Calculated properties

- TaMo2Se6 in Cm, sheet, 1 layer: rVV10 electronic DOS in a window of about ±0.2 eV centered on the Fermi energy 0.521 states/eV per atom
- ordered YGa0.2Al0.8 in P4/mmm, No. 123, (101) surface plane, slab thickness = 10.5 Å: PBEsol electronic DOS in a window of about ±0.2 eV centered on the Fermi energy 0.721 states/eV per atom
- Ru2CuAl3 in P4/nmm, (100) surface, 10.6 Å film: r2SCAN (remark: doubtful) electronic DOS in a window of about ±0.2 eV centered on the Fermi energy 0.387 states/eV per atom
- Cu5Mg in C2/m, No. 12: r2SCAN electronic DOS in a window of about ±0.2 eV centered on the Fermi energy 0.304 states/eV per atom